* RuCuAl4 (R-3m), In substituting for Al (10-fold site), 1 in 16: DFT-PBE (remark: doubtful: it includes the strain energy of another functional's geometry) energy of substitution 1.03 eV